Computed values

With r2SCAN with HSE06 band edges, we obtain for Ge on B's site in LaB3O6 [C2/c] (site 8f at 0.23 0.43 0.08, in the growth that favours it most) an E_f(q = +1, E_F = E_VBM) of -1.97 eV.